formula & system & functional & calculated energy band gap [eV] \\
\hline
CoCrS$_2$Br$_2$ & 2D form, uniaxially strained by -1% along a shortest lattice vector & HSE06 hybrid DFT & 1.40 \\